Calculated properties

antifluorite diberyllium boride, (111)-oriented surface, slab thickness = 7.9 Å; RPBE; work function φ 4.17 eV
monoclinic CoNiGeSi (space group P2₁), (100)-oriented surface, slab thickness = 9.0 Å; r²SCAN; work function φ 4.63 eV
MoRuAl4 (space group Cmmm), (100) surface, 9.1 Å film; GGA-PBE; work function φ 4.34 eV
orthorhombic Ta₃CN₂ (space group Ama2), (010)-oriented surface, slab thickness = 4.5 Å; GGA-PBE; work function φ 4.69 eV
WMoN2 (space group P-3m1), (10-10) surface, 9.8 Å film; GGA-PBEsol; work function φ 4.51 eV
rhombohedral TaSTe (space group R3m), 2D slab, 2-layer-thick film; r2SCAN+D3(BJ) (remark: doubtful); work function φ 4.97 eV
monoclinic CoNiSi₂ (space group P2₁), (001)-oriented surface, slab thickness = 4.4 Å; GGA-PBEsol; work function φ 4.81 eV
orthorhombic ZrPtSi₂ (space group Pmn2₁), (100)-oriented surface, slab thickness = 6.1 Å; GGA-PBEsol; work function φ 4.35 eV
TiNbO4 (space group I-4m2), (100) surface, 3.9 Å film; WC; work function φ 4.03 eV
tetragonal SrCuMnAs₂ (space group I4̄m2), (100)-oriented surface, slab thickness = 4.0 Å; GGA-PBEsol; work function φ 4.08 eV
Cu (space group Fm-3m), (111) surface, 12.6 Å film; GGA-PBE; work function φ 4.77 eV; vs expt.: work function = 4.94 eV (single crystal, (111) face, clean surface)
CdSe (space group Fm-3m), (001) surface, 17.0 Å film; PBE+D3(BJ); work function φ 4.96 eV
orthorhombic NbW (space group Cmmm), (010)-oriented surface, slab thickness = 4.5 Å; WC; work function φ 4.64 eV
tungsten dioxide (WO₂), thin (100)-oriented layer, approx. thickness 10 Å, Se instead of the outermost O; vdW-DF-cx; work function φ 4.09 eV
orthorhombic PdSn₄ (space group Ccce), (110)-oriented surface, slab thickness = 8.4 Å; GGA-PBE; work function φ 4.16 eV
trigonal ReSSe (space group P3̄m1), 2D slab, 4-layer-thick film; GGA-PBEsol; work function φ 4.15 eV